Task: estimate the PBEsol (partly with r2SCAN force constants) + T-matrix and Boltzmann transport result for the Ge_C defect in 4H-silicon carbide (4H polytype, hexagonal carbon site, q = +2, 2 unpaired spins, without phonon-carrier scattering, defect density 1e20 cm⁻³) (remark: the same calculation in r2SCAN missed its lab check on dopants that give free carriers; leaves out scattering by the defect's spin or reorientation; rough, as its electronic state depends on the k-points; the force constants are rough; sensitive to a small gap between the defect's levels).
Answer: mean phonon-defect scattering rate at 2 THz (mass perturbation only) 0.45 ns⁻¹, mean phonon-defect scattering rate at 3 THz (mass perturbation only) 2.9 ns⁻¹, mean phonon-defect scattering rate at 4 THz (mass perturbation only) 14 ns⁻¹, mean phonon-defect scattering rate at 6 THz (mass perturbation only) 220 ns⁻¹, mean phonon-defect scattering rate at 8 THz (mass perturbation only) 88 ns⁻¹ and mean phonon-defect scattering rate at 12 THz (mass perturbation only) 65 ns⁻¹